DFT results

formula	symmetry	method	lowest q = 0 optical phonon frequency ν_opt (minus sign if imaginary) [1/cm]
tetragonal Ir₂ZnGa	P4/mmm	HSE06	103.5